crystal; symmetry; functional; result; experiment
Au3 Ni1 (102); P4/mmm, #123; r²SCAN+rVV10; work function Φ 5.1 eV; -
CsLaZnTe3; Cmcm; HSE06 hybrid DFT; calculated band gap 2.3 eV; band gap = 2.12 eV (orthorhombic, approximate)
Al1 Fe6 Ga1; Cmmm, #65; r2SCAN meta-GGA; "largest atom-resolved magnetic moment 2.59 μB; magnetization 1.75 T; abs(P(EF)) 49 %; E(lowest non-FM order) − E(FM) 44 meV per magnetic atom"; -
Ba1 Ca1 Fe1 N2; C2/m, #12; r2SCAN meta-GGA; V/N 20 Å³ per atom; -